Simulation summary

| compound | space group | system | functional | result |
|---|---|---|---|---|
| SnGeSi2O8 | #5 | +2% uniaxial strain along [100], other dimensions held | PBE | mean electron mass 0.62 m_e |
| InAl3As4 | #38 | -0.5% biaxial strain in the (010) plane | PBEsol | longest distance from Al to its first shell of neighbours 2.495 Å; strain normal to the (010) plane 0.339 % |
| BaPd2PAs | P4mm | - | SCAN | density of states within about 0.2 eV of the Fermi level 0.310 states/eV per atom |
| CuPb4Se4S4 | #160 | +1.2% biaxial strain in the (0001) plane | PBE+D3 | density of states within about 0.4 eV of the Fermi level 0.483 states/eV per atom |
| Ni6SbSe2 | #107 | - | PET-OMat-S (machine-learned potential) | bulk modulus 118 GPa |
| CsRbOs4O12 | I-4m2 | - | PBEsol | energy of formation -1.30 eV/atom |
| Mg3Zn2O5 | #12 | +3% uniaxial strain along [001], other dimensions held | PBE | calculated band gap 2.25 eV |
| CdMgSSe | #156 | -0.75% biaxial strain in the (0001) plane | PBEsol | calculated band gap 1.63 eV |
| Au4In7Bi | Amm2 | - | PBEsol | density of states within about 0.4 eV of the Fermi level 0.351 states/eV per atom |
| NbSnSe4 | - | ultrathin sheet | LDA | work function 5.52 eV |
| MgZnTe2 | #115 | +1.6% biaxial strain in the (110) plane | PBE+D3(BJ) | hole mass (harmonic mean over directions) 0.277 m_e |
| W3Ta5 | P2/m | +4.5% shear strain between [001] and [010] | TPSS | density of states within about 0.2 eV of the Fermi level 0.764 states/eV per atom |